lead sulfide (PbS), slab cut parallel to the (001) plane, thickness of about 15 Å, with substitution of the outermost Pb by Zn / HSE / ionisation energy: 5.5 eV
In3PAsSb (Imm2, No. 44), (010) slab, film thickness 10.9 Å / GGA-PBE / ionisation energy: 4.6 eV
bismuth telluride (Bi2Te3) (R-3m, No. 166), 2D sheet, 2L / HSEsol / ionisation energy: 5.3 eV [lab value: Bi2Te3 (R-3m): ionisation energy 5.3 eV (photoemission threshold)]
indium gallium sulfide (InGaS3) (Cc, No. 9), (010) slab, film thickness 6.7 Å / rSCAN / ionisation energy: 6.7 eV